Simulation summary

Calculations on cobalt monogermanide (P-62m) with DFT-PBEsol yield a phonon-limited electrical resistivity at 300 K in the lowest-resistivity direction of 2.24 μΩ cm, a ratio of the largest to the smallest principal resistivity of 23.73 and a 300 K nanowire resistivity for a square cross section 8 nm on a side of 4.0 μΩ cm.

Calculations on ScNi$_{2}$Si$_{2}$ (I4/mmm) with DFT-PBEsol yield a phonon-limited electrical resistivity at 300 K in the lowest-resistivity direction of 10.62 μΩ cm, a ratio of the largest to the smallest principal resistivity of 1.85, a Ziman resistivity ρ$_{e}$-ph at T = 77 K of 1.93 μΩ cm, a phonon-limited TCR at 300 K of 0.39 % per K, a τ$_{Drude}$(300 K) of 12.5 fs and a ħω_p (PBEsol) of 5.06 eV.

With DFT-PBEsol, we obtain for KCu$_{2}$Se$_{2}$ (I4/mmm) a phonon-limited electrical resistivity at 300 K in the lowest-resistivity direction of 35.58 μΩ cm, a ratio of the largest to the smallest principal resistivity of 6.77, a Ziman resistivity ρ$_{e}$-ph at T = 77 K of 10.14 μΩ cm, a phonon-limited TCR at 300 K of 0.35 % per K, a τ$_{Drude}$(300 K) of 13.4 fs and a ħω_p (PBEsol) of 2.72 eV.

Calculations on Li$_{3}$Pd$_{2}$Pt (R-3c) with DFT-r2SCAN yield a phonon-limited electrical resistivity at 300 K in the lowest-resistivity direction of 3.11 μΩ cm.

With DFT-r2SCAN, we obtain for RbAlSi (P4/nmm) a phonon-limited electrical resistivity at 300 K in the lowest-resistivity direction of 54.96 μΩ cm, a ratio of the largest to the smallest principal resistivity of 265.08, an electrical resistivity due to phonon scattering at 77 K, calculated with Ziman's formula and the r2SCAN functional of 10.89 μΩ cm, a temperature coefficient of resistivity (TCR) due to electron-phonon scattering at 300 K, calculated with r2SCAN of 0.38 % per K, a τ$_{Drude}$ (300 K, r2SCAN) of 13.5 fs and a r2SCAN plasma frequency of 2.10 eV.

Calculations on LiPdSb (Cmcm) with DFT-PBEsol yield a phonon-limited electrical resistivity at 300 K in the lowest-resistivity direction of 31.34 μΩ cm, a ratio of the largest to the smallest principal resistivity of 3.03, a Ziman resistivity ρ$_{e}$-ph at T = 77 K of 9.30 μΩ cm, a phonon-limited TCR at 300 K of 0.35 % per K, a τ$_{Drude}$(300 K) of 16.7 fs and a ħω_p (PBEsol) of 2.52 eV.

Calculations on Li$_{2}$BeSi (P6$_{3}$/mmc) with DFT-PBEsol yield a phonon-limited electrical resistivity at 300 K in the lowest-resistivity direction of 14.46 μΩ cm, a ratio of the largest to the smallest principal resistivity of 3.99, a Ziman resistivity ρ$_{e}$-ph at T = 77 K of 1.13 μΩ cm, a phonon-limited TCR at 300 K of 0.481 % per K, a τ$_{Drude}$(300 K) of 29.8 fs and a ħω_p (PBEsol) of 2.92 eV.

Calculations on LiIrAl$_{2}$ (Fm-3m) with DFT-PBEsol yield a phonon-limited electrical resistivity at 300 K in the lowest-resistivity direction of 9.62 μΩ cm, a ratio of the largest to the smallest principal resistivity of 1.00, a Ziman resistivity ρ$_{e}$-ph at T = 77 K of 1.42 μΩ cm, a phonon-limited TCR at 300 K of 0.38 % per K, a τ$_{Drude}$(300 K) of 10.1 fs and a ħω_p (PBEsol) of 7.09 eV.

With DFT-PBEsol, we obtain for LaAlGeH (P4/nmm) a phonon-limited electrical resistivity at 300 K in the lowest-resistivity direction of 31.22 μΩ cm, a ratio of the largest to the smallest principal resistivity of 1.26, a Ziman resistivity ρ$_{e}$-ph at T = 77 K of 7.05 μΩ cm, a phonon-limited TCR at 300 K of 0.36 % per K, a τ$_{Drude}$(300 K) of 7.6 fs and a ħω_p (PBEsol) of 4.21 eV.

With DFT-r2SCAN, we obtain for PbThTe (P4/nmm) a phonon-limited electrical resistivity at 300 K in the lowest-resistivity direction of 9.24 μΩ cm, a ratio of the largest to the smallest principal resistivity of 25.79, an electrical resistivity due to phonon scattering at 77 K, calculated with Ziman's formula and the r2SCAN functional of 2.82 μΩ cm, a temperature coefficient of resistivity (TCR) due to electron-phonon scattering at 300 K, calculated with r2SCAN of 0.34 % per K, a τ$_{Drude}$ (300 K, r2SCAN) of 19.8 fs and a r2SCAN plasma frequency of 4.26 eV.

With DFT-PBEsol, we obtain for MgRh$_{2}$Ga (Fm-3m) a phonon-limited electrical resistivity at 300 K in the lowest-resistivity direction of 3.56 μΩ cm, a ratio of the largest to the smallest principal resistivity of 1.00 and a 300 K nanowire resistivity for a square cross section 8 nm on a side of 17.9 μΩ cm.

Calculations on PdCuAuZn (Pmmm) with DFT-PBEsol yield a phonon-limited electrical resistivity at 300 K in the lowest-resistivity direction of 3.81 μΩ cm, a ratio of the largest to the smallest principal resistivity of 2.31, a Ziman resistivity ρ$_{e}$-ph at T = 77 K of 0.93 μΩ cm, a phonon-limited TCR at 300 K of 0.35 % per K, a τ$_{Drude}$(300 K) of 29.2 fs and a ħω_p (PBEsol) of 5.82 eV.